Calculations on alpha-WB (space group I41/amd) with r²SCAN yield a mass per unit volume of 15.63 g/cm^3, an average nearest-neighbor distance of 2.102 Å, a lattice parameter a of 3.129 Å, a lattice constant c of 16.89 Å and an average nearest-neighbor distance at the 7-coordinate W site of 2.348 Å. In the lab, WB (I41/amd) shows a density of 16 g/cm³ (tetragonal, X-ray density) and a = 3.13, c = 16.96 Å (Bg).
Calculations on the sodium molybdenum oxide Na3MoO4 (space group I-42m) with PBEsol (remark: doubtful: the gap is so narrow that the bands may be inverted) yield a me* of 1.80 m0.
Calculations on the lead magnesium sulfide Pb3Mg2S5 (space group C2/m) (on the lattice of Pb3Cd2S5) with N12 yield a me* of 0.27 m0.
Calculations on the manganese ruthenium silicide MnRu5Si4 (space group P4/mmm) with PET-OMat-S (machine-learned potential) (remark: not the ground state) yield an average volume per atom of 13 Å^3/atom.